3C-SiC, aluminum–boron complex (Al$_{Si}$–B$_{Si}$), 3C polytype, charge -1, spin 1/2, about Cs symmetry, nucleus: Si with 4 C at 1.88 to 1.90 Å, 1.89 Å from the atom with the most spin, mean of 2 alike
functional: r2SCAN on HSE06 geometries
remark: the isotropic part lacks core polarization
²⁹Si isotropic hyperfine coupling constant: 20.0 MHz
A$_{dip}$(²⁹Si) (A∥ = A$_{iso}$ + 2A_dip): -0.59 MHz

amorphous multicomponent oxide with In, Ga and Zn cations in a mole ratio of 1:2:1, O atom (neighbours Ga at 1.82 Å (which has 4 O), Ga at 1.87 Å (4 O), In at 2.27 Å (6 O); 2.66 Å from the defect) at an O vacancy (charge +2; the missing O was bonded to 2 Ga and 1 Zn; nearest metals Ga at 2.5 Å, Zn at 2.7 Å, Ga at 2.7 Å, Ga at 2.9 Å and Ga at 3.1 Å)
functional: LAK ΔSCF on r2SCAN geometries
remark: not checked against measurements; a learned potential made the glass; without the cell's charged background, about 0.2 eV higher per unit of positive charge
O 1s core-level binding energy shift relative to the O average in the defect-free film: 0.58 eV

interstitial H in amorphous In-Si oxide (In:Si = 14:1), Fermi level at the conduction band minimum, against ½H2
functional: DFT (r2SCAN)
remark: a learned potential made the glass; not checked against measurements
standard deviation of the defect formation energy across sites (q = +1): 0.15 eV
std. dev. of ΔE$_{f}$ among defect sites (charge state -1, only hydride sites kept at -1): 0.27 eV

α-Al$_{2}$O$_{3}$ [R$\bar{3}$c, no. 167], chlorine–fluorine complex (Cl$_{O}$–F$_{O}$), in its lowest form at each charge
functional: DD-r2SCAN
remark: the pair may not be bound; its two charges lie on unlike sites or axes; not checked against measurements
trap level E$_{t}$ − E$_{v}$ (+2/0): 8.15 eV
pressure coefficient of ε(+2/0) − E$_{V}$: 10 meV/GPa
pressure coefficient of the (+2/0) transition level relative to the conduction band, as depth below the CBM: 40 meV/GPa

pristine monoclinic HfO$_{2}$($\bar{1}$11), C atom (bonded to 3 H and N; C-N 1.44 Å; one of 7 alike) of intact adsorbed Sn(NMe2)4, coverage 0.76 per nm²
functional: r2SCAN ΔSCF on r2SCAN+rVV10 geometries
remark: its lab check passed, but had no case like this
C 1s binding energy (referenced to the vacuum level of the adsorbate-free surface, calibrated to one measured line): 290.17 eV

amorphous In-Ga oxide (In:Ga = 1:2), O atom (bonded to 1 In and 3 Ga at 1.87 to 2.31 Å), defect-free, quenched sample 3
functional: r2SCAN with semicore states
remark: such values missed their lab check; a learned potential made the glass
¹⁷O quadrupole coupling C_Q (eQV_zz/h): -3.19 MHz

c-Si, bismuth–silicon complex (Bi$_{Si}$–Si$_{i}$), net spin 0 μB at charge +1 and 1 μB at charge 0, in a metastable form at charge 0
functional: DD-r2SCAN
remark: such values missed their lab check
free-to-bound emission linewidth at 0 K (electron capture in charge state +1): 0.08 eV
spectral width of the emission at T = 0 K (h⁺ capture, initial q = 0): 0.09 eV

amorphous In-Ga-Zn oxide (In:Ga:Zn = 4:2:3), Zn atom (bonded to 5 O; 3.48 Å from the defect) at an O vacancy (charge 0; the missing O was bonded to 1 In, 1 Ga and 1 Zn; nearest metals Ga at 1.7 Å, Zn at 1.9 Å, In at 2.4 Å, Zn at 3.0 Å and Zn at 3.5 Å)
functional: HSE06 on r2SCAN geometries
remark: such values missed their lab check; a learned potential made the glass; the sign means little, as η is near 1
nuclear quadrupole coupling constant C_Q of ⁶⁷Zn: -7.3 MHz

In-Zn-O in the amorphous phase (In:Zn at. ratio 5:1), O atom (bonded to 2 In and 2 Zn; 3.68 Å from the defect) at interstitial H (charge +1; as a hydroxyl; nearest metals Zn at 2.5 Å, Zn at 2.5 Å, In at 2.7 Å, In at 2.7 Å and In at 2.8 Å)
functional: LAK on r2SCAN geometries
remark: such values missed their lab check; a learned potential made the glass
¹⁷O quadrupole coupling C_Q (eQV_zz/h): 1.00 MHz

the aqueous cleavage of the Si-Si bond of SiH2F-SiH3 (a cluster model of silicon) by water (helped by H3PO4), 3 further explicit waters, etchant at 1 mol/L, associative path
functional: ωB97M-V/SMD//B3LYP-D4
remark: this method missed its lab check; in ωB97M-V/SMD it lies below a neighboring minimum, so is no barrier from that side
Gibbs free energy of TS3 (2 H transfers) relative to the separated reactants at 25 °C: 92.6 kJ mol⁻¹

amorphous multicomponent oxide with In, Ga and Zn cations in a mole ratio of 2:1:3, O atom (bonded to 4 Zn; 3.40 Å from the defect) at an O vacancy holding one H (charge -1; as H on metal; the missing O was bonded to 2 In and 2 Zn; nearest metals In at 2.2 Å, In at 2.3 Å, Zn at 2.4 Å, Ga at 2.9 Å and Zn at 3.0 Å)
functional: LAK on r2SCAN geometries
remark: such values missed their lab check; a learned potential made the glass; it may ionize in a larger cell; metals trap two of the electrons, and in HSE06 such forms are almost never as stable as charge +1
¹⁷O quadrupole coupling C_Q (eQV_zz/h): 2.52 MHz

IrO$_{2}$ [P4$_{2}$/mnm, no. 136], substitutional silver impurity at the iridium site (Ag$_{Ir}$), rich limits set by the pure elements or spontaneous vacancies, ignoring other compounds
functional: PBEsol on r2SCAN geometries
remark: not checked against measurements
solution energy of Ag under Ir-rich conditions, relative to bulk Ag: 2.69 eV
solution energy of Ag under O-rich conditions, relative to bulk Ag: 0.04 eV

TiAl$_{2}$ [Cmmm, no. 65], carbon–vacancy complex (C$_{i}$–Vac$_{Al}$), vacancy on the 2d Al site, in a hole beside the vacant site, with the a axis shorter than b
functional: LAK + defect scattering theory
remark: not checked against measurements; probably only metastable against splitting into two defects
Δρ$_{0}$,avg/c in the dilute limit: 15.8 μΩ cm per at.%

β-Ga$_{2}$O$_{3}$ [C2/m, no. 12], beryllium–lithium complex (Be$_{Ga}$–Li$_{Ga}$), in its lowest form at each charge
functional: DD-r2SCAN
remark: the supercell may bias an open shell's anisotropy; not checked against measurements
lowest principal value of the force dipole tensor at defect charge q = -2, Fermi level at the top of the valence band (positive when it dilates the crystal): -7.0 eV
intermediate principal value of the elastic dipole tensor (positive = expansive) for charge state -2, Fermi level at the VBM: -2.9 eV
largest elastic dipole eigenvalue at charge -2, Fermi energy at the valence-band maximum (positive if the lattice expands): -0.7 eV

low quartz (SiO$_{2}$), vacancy–hydrogen complex (Vac$_{O}$–H$_{i}$), net spin 0 μB at charge +3 and 1 μB at charge +2
functional: DFT (r2SCAN)
remark: one charge is never the lowest (negative U); the pair isn't bound at some charges; an unsure charge correction; from an extrapolated curve; such values missed their lab check
energy released on relaxing charge state +2 from the equilibrium geometry of charge state +3 to its own: 2.48 eV
Huang–Rhys factor on the q = +2 potential energy surface, starting from the q = +3 structure: 64

polar orthorhombic (Pca21) ZrO2 with Al on 6.25% of the cation sites and Ta on 6.25% of the cation sites, (001) film at -2% biaxial strain, one quasi-random Zr28Al2Ta2O64 cell, uniform polarization reversal with the polar and spacer layers swapping roles
functional: r2SCAN+rVV10
mean anion–cation relative displacement: 0.556 Å
path-averaged effective charge of an anion: -2.05 e